DFT results

According to r2SCAN+DMFT at 600 K, trirutile Ta₂VO₆ has a proportion of the DMFT states at the poorer bandgap edge belonging to one kind of magnetic ion of 7 %.
According to r²SCAN, cubic PdBe₅ (space group F4̄3m) has a ΔH_f of -0.3 eV per atom.
According to r²SCAN, orthorhombic HfVTc(100) (space group Imma) has a workfunction of 3.9 eV.
At the r²SCAN level, tetragonal Ti₃GaAl₂ (space group P4/mmm) shows a ΔH_f of -0.5 eV per atom.
At the r²SCAN level, rhombohedral Mn₃Fe₂ (space group R3̄m) (remark: the magnetic order is undecided) shows a total magnetic moment per atom of 0.0 μB/atom.
According to r2SCAN+U, tetragonal GeMoO₄ (space group I4₁md) has a bulk elastic modulus of 247 GPa.
At the r²SCAN level, triclinic Cu₂V₆O₁₅ (space group P1̄) shows a mean atomic volume of 12 Å³ per atom.
At the r2SCAN+U+rVV10 level, orthorhombic K₃CoCl₅ (space group Pnma) shows a ρ of 2.41 g/cm3 and a formation energy with respect to competing phases of 5 meV/atom.
According to r2SCAN+rVV10, monoclinic Ga₂AlAsSe₂S (space group Cm) has a ρ of 4.39 g/cm3 and an atomization energy per atom of 3.77 eV per atom.
According to r2SCAN+rVV10, K3GaF6 (space group Fm-3m) has a total magnetic moment per atom of 0.0 μB/atom.
According to r²SCAN, hexagonal ThNi₂H₆(101̄1) (space group P6/mmm) (no spin) has a workfunction of 3.7 eV.
According to GGA-PBEsol, tetragonal Pd₅TlAs (space group P4/mmm) has a total magnetic moment per atom of 0.0 μB/atom.